Simulation summary

crystal	space group	system	method	remark	result
amorphous SiO2 of low density	-	one He atom, at one cell's lowest site, centred 3.09 Å from the nearest atom of the undisturbed glass, closest contact He to O 3.10 Å	r²SCAN+rVV10	not checked against measurements; the glass is a bond-switching model	solution energy (from the free gas, negative if bound) -0.04 eV; zero-point correction to the solution energy 0.01 eV
CoSi₂	Fm3̄m	silicon-site silver, rich limits set by the pure elements or spontaneous vacancies, ignoring other compounds	PBEsol on r²SCAN geometries	not checked against measurements	solution energy (Co-rich, Ag from bulk Ag) 1.84 eV; solution energy (Si-rich, Ag from bulk Ag) 2.70 eV
an extra Cu atom in organosilicate glass (SiCOH) with one methyl group to each Si	-	charge -1, Fermi level at mid-gap, mean over cells' lowest sites	r²SCAN+rVV10 on r²SCAN geometries	not checked against measurements; the glass is a bond-switching model	solution energy (against bulk Cu) 3.92 eV; solution energy (against a free Cu atom) -0.21 eV
Nb_i in amorphous Ta₄N₅	-	relaxed from the largest voids, mean over sites	RPBE on r²SCAN geometries	not checked against measurements; a learned potential made the glass	solution energy (against bulk Nb) -0.02 eV